DFT results

Formula & Symmetry & System & Theory & r2SCAN Boltzmann-transport lattice thermal conductivity κ$_{lat}$ at 300 K, averaged over x, y and z, with the mass of one element artificially changed [W/(m K)] & Lattice thermal conductivity along the most conductive direction at 300 K (BTE, r2SCAN, atomic mass of one element changed) [W/(m K)] & r2SCAN BTE phonon thermal conductivity κ$_{ph}$ in the direction of poorest heat conduction at 300 K, with one element assigned a different mass [W/(m K)] & r2SCAN-BTE phonon thermal conductivity anisotropy factor (highest/lowest direction) at 300 K after changing the atomic mass of one element & Mean phonon thermal conductivity of the isotopically pure crystal at 300 K from the Boltzmann transport equation in r2SCAN, with the mass of one element altered [W/(m K)] & Average phonon linewidth-to-frequency ratio at 300 K from the r2SCAN Boltzmann transport equation with the mass of one element modified [%] \\
\hline
K$_2$InSb$_2$ & Pnma & temperature: 300, mass of: In, mass: 69.7 & Boltzmann equation in r²SCAN+rVV10, with In's mass set to 69.7 & 0.33 & 0.36 & 0.31 & 1.17 & 0.34 & 4.4 \\
cubic boron monoarsenide & - & temperature: 300, mass of: B, mass: 69.7 & Boltzmann equation in r²SCAN, with B's mass set to 69.7 & 110.47 & 110.47 & 110.47 & 1.00 & 154.94 & 0.1 \\
HfZrN$_2$Se & P-6m2 & temperature: 300, mass of: Hf, mass: 91.2 & Boltzmann equation in r²SCAN, with Hf's mass set to 91.2 & 17.39 & 20.93 & 10.32 & 2.03 & 18.91 & 0.8 \\
KIrS$_2$ & R-3m & temperature: 300, mass of: K, mass: 85.5 & Boltzmann equation in r²SCAN, with K's mass set to 85.5 & 10.90 & 14.61 & 3.50 & 4.17 & 11.15 & 0.8 \\
zinc rhodate & Fd-3m & temperature: 300, mass of: Zn, mass: 24.3 & Boltzmann equation in r²SCAN, with Zn's mass set to 24.3 & 66.73 & 66.73 & 66.73 & 1.00 & 66.96 & 0.7 \\
BaTe$_2$O$_5$ & P2/c & temperature: 300, mass of: Ba, mass: 226.0 & Boltzmann equation in r²SCAN, with Ba's mass set to 226 & 1.85 & 2.87 & 1.28 & 2.24 & 1.86 & 3.1 \\
YAuO2 & R-3m & temperature: 300, grain: 20, mass of: Au, mass: 63.5 & Boltzmann equation in r²SCAN, with Au's mass set to 63.5 & 5.64 & 6.08 & 4.76 & 1.28 & 5.64 & 5.5 \\
Mg$_4$HgO$_5$ & R-3m & temperature: 300, mass of: Hg, mass: 24.3 & Boltzmann equation in r²SCAN, with Hg's mass set to 24.3 & 17.54 & 20.73 & 11.17 & 1.86 & 18.47 & 1.1 \\
MgS & F-43m & temperature: 300, mass of: S, mass: 79.0 & Boltzmann equation in r²SCAN+rVV10, with S's mass set to 79 & 36.20 & 36.20 & 36.20 & 1.00 & 38.37 & 0.7 \\
YbHfO3 & Pnma & temperature: 300, mass of: Hf, mass: 45.0 & Boltzmann equation in r²SCAN, with Hf's mass set to 45 & 5.05 & 5.46 & 4.57 & 1.19 & 5.09 & 2.5 \\
BaCu$_7$Tl$_3$P$_{16}$ & P-43n & temperature: 300, mass of: Tl, mass: 70.0 & Boltzmann equation in r²SCAN, with Tl's mass set to 70 & 2.34 & 2.34 & 2.34 & 1.00 & 2.35 & 1.8 \\
OsPTe & P2$_1$/c & temperature: 300, mass of: P, mass: 75.0 & Boltzmann equation in r²SCAN, with P's mass set to 75 & 25.74 & 28.46 & 23.24 & 1.22 & 27.59 & 0.2 \\
lutetium oxysulphide & P-3m1 & temperature: 300, mass of: S, mass: 79.0 & Boltzmann equation in r²SCAN, with S's mass set to 79 & 15.63 & 18.06 & 10.76 & 1.68 & 15.80 & 1.0 \\
orthorhombic magnesium germanium nitride & - & temperature: 300, mass of: Ge, mass: 28.1 & Boltzmann equation in r²SCAN+rVV10, with Ge's mass set to 28.1 & 78.58 & 81.49 & 75.33 & 1.08 & 84.83 & 0.4 \\
SrRh$_2$O$_4$ & Pmmn & temperature: 300, grain: 20, mass of: Sr, mass: 40.1 & Boltzmann equation in r²SCAN, with Sr's mass set to 40.1 & 26.25 & 41.62 & 8.37 & 4.97 & 26.35 & 0.7 \\
LaZnPO & P4/nmm & temperature: 300, grain: 20, mass of: O, mass: 8.0 & Boltzmann equation in r²SCAN, with O's mass set to 8 & 8.83 & 11.33 & 3.84 & 2.95 & 8.98 & 1.8 \\
YAP (yttrium monoaluminate) & - & temperature: 300, grain: 20, mass of: Y, mass: 27.0 & Boltzmann equation in r²SCAN, with Y's mass set to 27 & 15.31 & 16.92 & 13.49 & 1.25 & 15.34 & 1.0 \\
Cs$_4$LuSc$_3$O$_8$ & P1 & temperature: 300, mass of: Lu, mass: 45.0 & Boltzmann equation in r²SCAN, with Lu's mass set to 45 & 1.09 & 1.15 & 1.04 & 1.10 & 1.09 & 7.4 \\
SrSc$_2$S$_4$ & Pnma & temperature: 300, mass of: Sr, mass: 40.0 & Boltzmann equation in r²SCAN, with Sr's mass set to 40 & 4.88 & 7.75 & 3.27 & 2.37 & 4.92 & 1.1 \\